DFT results

We ran HSE06-D3(BJ)//r2SCAN+rVV10 on the etch step (*Si)3Si(CH3) + H2O(g) + H2O(g) → (*Si)3Si(OH) + CH4(g) + H2O(g) (H2O replacing CH3, with a second H2O as the proton's relay) on CH3-passivated Si(111) with one CH3 per outermost Si atom (computational cell spanning 1.15 nm² in the surface plane) (remark: its k-points omit Γ, so the gap may be too wide) and found that its computed pre-reaction bandgap of the thin slab with surface states is 1.81 eV, its highest occupied orbital energy of the initial slab on the absolute vacuum scale is -4.37 eV, its lowest unoccupied level of the slab relative to the vacuum level before reaction is -2.56 eV, its computed band gap of the thin slab at the transition state, including surface states is 1.78 eV, its computed E_LUMO − E_HOMO of the reacted thin slab (surface states counted, any gas product removed) is 1.80 eV and its slab HOMO energy vs. vacuum after reaction, with any gas-phase product removed is -4.41 eV.
We ran r2SCAN+rVV10 on the etch step (*N)2GeF2 + HF(g) + H2O(g) → (*N)GeF3···*NH + H2O(g) (HF adding across the Ge-N back bond, with H2O as the proton's relay; once the site has reacted with 1 HF; Ge in place of the reacting Si atom; the site also has a dative bond to *NH2) on β-Si3N4(0001) with 6.0 NH2 and 6.0 NH per nm² (1.50 nm² cell) and found that its computed pre-reaction bandgap of the thin slab with surface states is 3.93 eV, its computed band gap of the thin slab at the transition state, including surface states is 4.15 eV and its computed E_LUMO − E_HOMO of the reacted thin slab (surface states counted, any gas product removed) is 4.10 eV.
When the etch step (*O)2SiF2 + CF2(g) → (*O)SiF2-CF2-*O (CF2 inserting into the Si-O back bond) on amorphous SiO2 with 4.1 F per nm² (at a site with one Si that starts bonded to F at 1.56, F at 1.58, O at 1.60 and O at 1.61 Å, whose 1.61 Å bond breaks, 1.45 nm² cell) is calculated with HSE06-D3(BJ)//r2SCAN+rVV10 (remark: one edge is a state of the slab's back; one patch of a glass that a learned potential made; one site of one small amorphous model; the surface is metastable, as it has a lower form), the computed pre-reaction bandgap of the thin slab with surface states is 7.63 eV, the highest occupied orbital energy of the initial slab on the absolute vacuum scale is -9.82 eV, the lowest unoccupied level of the slab relative to the vacuum level before reaction is -2.19 eV, the computed band gap of the thin slab at the transition state, including surface states is 7.20 eV and the computed band gap of the thin slab with adsorbed products, including surface states is 7.45 eV.
We ran HSE06-D3(BJ)//r2SCAN+rVV10 on the etch step *ZrF4 + HCl(g) → *ZrF4-Cl + H (on 1 O) (HCl splitting its H-Cl bond) on fluorinated monoclinic ZrO2(-111), with 18.0 F per nm² (at a site with one Zr that starts bonded to O at 1.97, O at 1.99, O at 2.24, F at 2.02, F at 2.07, F at 2.16 and F at 2.36 Å, 1.33 nm² cell) (remark: the saddle may be that of another motion; the surface is metastable, as it has a lower form) and found that its computed band gap of the thin slab at the transition state, including surface states is 4.61 eV.
When the reaction GeCl2(g) + Cl* → GeCl3* (insertion in a surface bond) at a surface Ge atom next to Si on Cl-saturated Si(001)-(2×1) surface (calculated in a cell of 2.36 square nanometers) is calculated with HSE06-D3(BJ)//r2SCAN+rVV10 (remark: its k-points omit Γ, so the gap may be too wide), the computed pre-reaction bandgap of the thin slab with surface states included is 2.29 eV, the top of the slab's occupied states referenced to vacuum before the step is -6.72 eV, the slab LUMO energy relative to vacuum before the reaction step is -4.42 eV, the computed thin-slab band gap including surface states at the transition state is 2.02 eV and the computed thin-slab band gap including surface states with the products adsorbed is 2.30 eV.
We ran r2SCAN+rVV10 on the etch step (*Ge)3GeCl + H2O(g) + H2O(g) → (*Ge)3Ge(OH) + HCl(g) + H2O(g) (H2O replacing Cl, with a second H2O as the proton's relay) on Ge(111):Cl (1 Cl per top Ge) (computational cell spanning 1.25 nm² in the surface plane) (remark: its k-points omit Γ, so the gap may be too wide) and found that its computed pre-reaction bandgap of the thin slab with surface states is 1.37 eV, its computed band gap of the thin slab at the transition state, including surface states is 1.37 eV and its computed E_LUMO − E_HOMO of the reacted thin slab (surface states counted, any gas product removed) is 1.38 eV.
We ran HSE06-D3(BJ)//r2SCAN+rVV10 on the etch step *NH + HF(g) → F (on 1 Al) + *NH-H (HF splitting its H-F bond) on AlN(10-10) with each surface Al terminated by one F and each surface N by one H (computational cell spanning 0.93 nm² in the surface plane) and found that its computed pre-reaction bandgap of the thin slab with surface states is 6.05 eV, its highest occupied orbital energy of the initial slab on the absolute vacuum scale is -9.18 eV, its lowest unoccupied level of the slab relative to the vacuum level before reaction is -3.14 eV and its computed band gap of the thin slab at the transition state, including surface states is 6.05 eV.
We ran HSE06-D3(BJ)//r2SCAN+rVV10 on the reaction InCH3(g) → InCH3* (adsorption of a growth species) on clean GaP(001)-2×4 with mixed dimers (2.36 nm² cell) (remark: a bond of the slab itself opens; its k-points omit Γ, so the gap may be too wide) and found that its computed gap of the thin slab with its surface states (before adsorption) is 1.94 eV, its highest occupied level of the slab (before adsorption, relative to vacuum) is -5.05 eV, its lowest unoccupied level of the slab (before adsorption, relative to vacuum) is -3.11 eV, its computed gap of the thin slab with its surface states (with the molecule adsorbed) is 1.79 eV, its highest occupied level of the slab (with the molecule adsorbed, relative to vacuum) is -4.92 eV and its lowest unoccupied level of the slab (with the molecule adsorbed, relative to vacuum) is -3.13 eV.